Calculated properties

hexagonal BaAu3Cu2 in P6/mmm (on the lattice of BaPt3Cu2) was studied in TM, where its DOS within ~0.2 eV of EF equals 0.381 states/eV per atom.

trigonal BaLuP2O8 in P-3m1 (+1% biaxial strain in the (0001) plane) was studied in r2SCAN+D4, where its atomic volume equals 16 Å3/atom.

A two-dimensional structure of C3NH5Cl was studied in r2SCAN (remark: doubtful: two programs disagree under PBEsol), where its hole effective mass (harmonic mean over directions) equals 3.021 mₑ.

monoclinic Sc6CN2 in C2/m was studied in vdW-DF3-opt1, where its E_form equals -1.2 eV/atom.

Within r2SCAN, monoclinic AgGaSO in Pc (P1 order with 50% unlike pairs) is found to have an average electron effective mass of 0.19 mₑ.

rhombohedral Ga6AlAsSb6 in R3m was studied in PET-OMAD-S (machine-learned potential), where its atomic volume equals 28 Å3/atom.

Within r2SCAN, orthorhombic Bi3NbO7 in C222_1 is found to have a calculated band-gap energy of 2.3 eV.

Rh2ZnPtBi8 in I4/mmm was studied in LDA, where its DOS within ~0.4 eV of EF equals 0.366 states/eV per atom.

orthorhombic PuPt in Cmcm was studied in MACE-MPA-0 (machine-learned potential), where its atomic volume equals 23 Å3/atom.

Within r2SCAN, PbTe in P63mc (on the lattice of HgTe) is found to have a lowest optical-branch frequency at the BZ center (negative for an imaginary mode) of -43.46 cm^-1.

pyrochlore La2Sn2O7 (-1.5% uniaxial strain along [110]) was studied in PBEsol, where its atomic volume equals 14 Å3/atom.

Within rSCAN, LaH2Br in R-3m (+2.25% shear strain between [11-20] and [0001]) is found to have a calculated band-gap energy of 2.7 eV.

tetragonal Ni4Se in I-42m (on the lattice of Pd4Se) was studied in r2SCAN (remark: doubtful: a control may not isolate what it is meant to, or may not be quite as described), where its DOS within ~0.4 eV of EF equals 1.253 states/eV per atom.

Within PBEsol+DMFT, hexagonal Hf6NiGa2 in P-62m (-1% uniaxial strain along [0001]) is found to have a largest persistent d-electron local moment in the paramagnet of 0.000 μB, a largest equal-time local magnetic moment of any d shell of 1.066 μB and a mass enhancement factor of 1.012.

Zr4IrRh3As4 in P-43m was studied in PBEsol, where its atomic volume equals 18 Å3/atom.

orthorhombic TiRuAl in Amm2 (+3% uniaxial strain along [001]) was studied in r2SCAN, where its a-axis lattice constant equals 7.922 Å, its cell parameter along the b axis equals 5.174 Å, its unit-cell parameter c equals 9.083 Å, its crystal density equals 6.277 g/cm3, its mean nearest-neighbor separation equals 2.574 Å and its distance from titanium to the closest atom in its first coordination shell equals 2.663 Å.